Calculated properties

When gaseous CoCl2(C2H4) (name: dichloro(ethylene)cobalt) is calculated with G0W0@ωB97X-D3(BJ)//ωB97X-D3(BJ) (remark: not checked against measurements), the EB of occupied level 25 (numbered from the HOMO, degenerate levels grouped) is 21.2 eV, the EB of occupied level 26 (numbered from the HOMO, degenerate levels grouped) is 21.2 eV, the EB of occupied level 27 (numbered from the HOMO, degenerate levels grouped) is 24.0 eV, the EB of occupied level 28 (numbered from the HOMO, degenerate levels grouped) is 24.2 eV and the EB of occupied level 29 (numbered from the HOMO, degenerate levels grouped) is 26.3 eV.

We ran G0W0@ωB97X-D3(BJ)//ωB97X-D3(BJ) on gaseous Ru(acac)3 (name: tris(acetylacetonato)ruthenium) (remark: not checked against measurements) and found that its EB of occupied level 25 (numbered from the HOMO, degenerate levels grouped) is 14.7 eV, its EB of occupied level 26 (numbered from the HOMO, degenerate levels grouped) is 15.0 eV, its EB of occupied level 27 (numbered from the HOMO, degenerate levels grouped) is 15.9 eV, its EB of occupied level 28 (numbered from the HOMO, degenerate levels grouped) is 16.3 eV, its EB of occupied level 29 (numbered from the HOMO, degenerate levels grouped) is 17.1 eV and its EB of occupied level 30 (numbered from the HOMO, degenerate levels grouped) is 17.7 eV.

When gaseous Mg(thd) (name: (2,2,6,6-tetramethyl-3,5-heptanedionato)magnesium) is calculated with G0W0@ωB97X-D3(BJ)//ωB97X-D3(BJ) (remark: not checked against measurements), the EB of occupied level 25 (numbered from the HOMO, degenerate levels grouped) is 25.8 eV and the EB of occupied level 26 (numbered from the HOMO, degenerate levels grouped) is 31.3 eV.

We ran G0W0@ωB97X-D3(BJ)//ωB97X-D3(BJ) on gaseous CoCp(PF3) (name: (cyclopentadienyl)(trifluorophosphine)cobalt) (remark: not checked against measurements) and found that its EB of occupied level 25 (numbered from the HOMO, degenerate levels grouped) is 18.1 eV, its EB of occupied level 26 (numbered from the HOMO, degenerate levels grouped) is 18.3 eV, its EB of occupied level 27 (numbered from the HOMO, degenerate levels grouped) is 19.3 eV, its EB of occupied level 28 (numbered from the HOMO, degenerate levels grouped) is 22.4 eV, its EB of occupied level 29 (numbered from the HOMO, degenerate levels grouped) is 22.5 eV and its EB of occupied level 30 (numbered from the HOMO, degenerate levels grouped) is 27.0 eV.